Computed values

We ran DFT (r2SCAN) on ordered Sr0.5Ca1.5Au3Ag (F222, No. 22) and found that its volume is 23.5 Å³ per atom.
We ran DFT (PBEsol) on TiNi6SiGe3 (P-6m2, No. 187) and found that its volume is 12.3 Å³ per atom.